Calculated properties

crystal  space group  case  functional  remark  ΔE$_f$ [eV]
BaZnGa2Al  I-4m2  neutral Ar interstitial, 25-atom cell, from the pure elements  GGA-PBEsol  -  4.81
tetragonal LaIrAl$_6$  P4/mmm, no. 123  neutral antisite Ir on the La sublattice, vs. pure elements, 32 atoms/cell  r2SCAN+SOC  -  4.71
Chevrel phase CeMo$_6$Se$_8$  -  neutral antisite Mo on the Se sublattice (3-fold site), vs. pure elements, 30 atoms/cell  GGA-PBEsol  doubtful  5.20
monoclinic BaCuCrTe$_3$  P2$_1$/m, no. 11  neutral Ba vacancy, vs. pure elements, 24 atoms/cell  GGA-PBEsol  -  3.70
orthorhombic InGaN$_2$  Amm2, no. 38  neutral N vacancy (site 4 of 5), vs. pure elements, 32 atoms/cell  r2SCAN+D4  -  3.26
monoclinic SrCa$_5$Zn$_6$  C2/m, no. 12  neutral Ca vacancy (site 3 of 3), vs. pure elements, 36 atoms/cell  MACE-MPA-0 (machine-learned potential)  -  1.61
trigonal Ta$_4$Nb$_2$C$_3$  P3m1, no. 156  neutral Nb vacancy (site 2 of 2), vs. pure elements, 36 atoms/cell  HSE  doubtful: it includes the strain energy of another functional's geometry  5.64
monoclinic Ca$_2$Nb$_3$O$_8$  C2/m, no. 12  neutral Ca vacancy, vs. pure elements, 26 atoms/cell  r2SCAN+rVV10  doubtful: a missing or small moment may come from starting with too little spin, or none  3.81